DFT-r2SCAN run on CaAuSn (#44) finished: DOS(E_F) = 0.33 per eV per atom
DFT-r2SCAN run on Y3Pd5Cu2 (#127) finished: DOS(E_F) = 0.43 per eV per atom
DFT-r2SCAN run on Sc5HfN5 (#12) finished: DOS(E_F) = 0.28 per eV per atom
DFT-r2SCAN run on Ti4Co5Al (#123) finished: DOS(E_F) = 0.48 per eV per atom
DFT-r2SCAN run on TbFe2Ge2 (#139) finished: DOS(E_F) = 0.32 per eV per atom
DFT-r2SCAN run on Sr3Zn8 (#71) finished: DOS(E_F) = 0.61 per eV per atom
DFT-r2SCAN run on SrAg2Ga2 (#139) finished: DOS(E_F) = 0.46 per eV per atom
DFT-r2SCAN run on La3YAu4 (#123) finished: DOS(E_F) = 0.74 per eV per atom